First-principles data

crystal, symmetry, case, functional, remark, E_form [eV]
monoclinic Pt2Cu3, "Pm, monoclinic", "neutral antisite platinum on the copper sublattice (site 1 of 6), 30-atom supercell, Cu-rich conditions", DFT-PBEsol, -, 0.20
triclinic TiHf2NbO8, "P1, triclinic", "neutral vacancy on the oxygen sublattice (site 4 of 4), supercell size: 36 atoms, reference: pure elements", DFT-PBEsol, -, 5.83
trigonal ordered CdS0.125Se0.875, "P3m1, trigonal", "neutral vacancy on the cadmium sublattice (site 8 of 8), supercell size: 48 atoms, reference: pure elements", DFT (LDA), doubtful: it includes the strain energy of another functional's geometry, 3.92
Ta3W3C2N4, P3m1, "neutral C vacancy (next to 6 W), 48-atom cell, from the pure elements", DFT-r2SCAN, -, 2.27
hexagonal Zr3Ti2Ir3, "P63/mcm, hexagonal", "neutral antisite titanium on the iridium sublattice, supercell size: 32 atoms, reference: pure elements", DFT-PBEsol, -, 2.65
cubic Sr2AuSb, "Fm-3m, cubic", "neutral vacancy on the gold sublattice, supercell size: 32 atoms, reference: pure elements", DFT (LDA), doubtful: it includes the strain energy of another functional's geometry, 0.94
HfNbSn2S8, -, "neutral vacancy on the sulfur sublattice (site 5 of 8) in a sheet, supercell size: 36 atoms, reference: pure elements", DFT-HSE06, doubtful: it includes the strain energy of another functional's geometry, 1.94
trigonal Hf2TiCN2, "P-3m1, trigonal", "neutral antisite nitrogen on the carbon sublattice, supercell size: 24 atoms, reference: pure elements", optB88-vdW, doubtful: it includes the strain energy of another functional's geometry, -2.00
Zr3TiMo2N6, P-1, "neutral N vacancy (next to 2 Mo, 1 Ti and 3 Zr), 36-atom cell, from the pure elements", PET-OMAD-S (machine-learned potential), -, 2.95
rhombohedral InGa5AlAs7, "R3m, rhombohedral", "neutral vacancy on the arsenic sublattice (site 7 of 7), supercell size: 42 atoms, reference: pure elements", DFT-PBEsol, doubtful, 3.07
TcF2Cl2, Cmmm, "neutral Cl vacancy, 30-atom cell, from the pure elements", r²SCAN+rVV10, -, 2.92
tetragonal K2AuBr4, "P4/mmm, tetragonal", "neutral vacancy on the bromine sublattice, supercell size: 28 atoms, reference: pure elements", vdW-DF3-opt2, doubtful: it includes the strain energy of another functional's geometry, 1.41